Computed values

Compound; Symmetry; Method; Result
Y3AgAl3Si2; P-62m; DFT-r2SCAN; "average volume of yttrium atoms by Bader partitioning 15.9 Å3; average volume of silver atoms by Bader partitioning 27.1 Å3; average volume of aluminum atoms by Bader partitioning 14.8 Å3; average volume of silicon atoms by Bader partitioning 29.9 Å3"
VP4O12; C2/m; r2SCAN+U; "electric field gradient (EFG) Vzz at vanadium nuclei 2.73 ×10²¹ V/m²; quadrupole asymmetry parameter for vanadium 0.12; magnitude of CQ(V) 3.44 MHz; highest-frequency V NQR line 0.736 MHz"